Within DFT-r2SCAN, tetragonal NaCuSe (P4/nmm) is found to have a density of 4.90 g/cc, an energy relative to the most stable decomposition products of 41 meV/atom and an E<sub>coh</sub> of 3.22 eV/atom.
Within a search for surface states (r2SCAN), hexagonal Ge<sub>3</sub>Sb<sub>2</sub>O<sub>9</sub> (P6<sub>3</sub>/m) (face: (1 0 0)) is found to have a calculated energy range of the band gap covered by surface states of 1.21 eV, a calculated extent of occupied surface states into the band gap of 0.72 eV and a calculated in-gap extent of unoccupied surface states below the bulk CBM of 0.49 eV.
Within HSE06+D3, tetragonal MgCd<sub>2</sub>ZnTe<sub>4</sub> (I-4) is found to have an average volume per atom of 31.5 Å3/atom.
Within DFT-r2SCAN, a (010) slab of orthorhombic ErPdGa<sub>2</sub> (Cmcm) (remark: on (010), nearest to Er and Ga) is found to have an E<sub>ads</sub>(dissociated CH<sub>4</sub>, adjacent fragments, r2SCAN) of 0.53 eV.
Within DFT-r2SCAN, a (111) slab of tetragonal Nb<sub>4</sub>CoGa (P4/mcc) (spin-paired calculation) is found to have a vacuum work function of 3.99 eV.
Within DFT-r2SCAN, NbOF3 (Imm2) is found to have a density of 4.13 g/cc, an energy relative to the most stable decomposition products of 71 meV/atom and an E<sub>coh</sub> of 5.57 eV/atom.
Within r2SCAN+U, monoclinic RbSr<sub>7</sub>Cu<sub>4</sub>(AsO<sub>4</sub>)<sub>7</sub>(SO<sub>4</sub>) (Pm) is found to have a largest site-resolved magnetic moment of 0.70 μ_B, a saturation magnetization of 0.00 T and an E(lowest non-FM order) − E(FM) of -10.2 meV per magnetic atom.
Within DFT-r2SCAN, a (10-13) slab of hexagonal Zr<sub>2</sub>BN (P6<sub>3</sub>/mmc) is found to have a surface formation energy of 2.28 J m-2.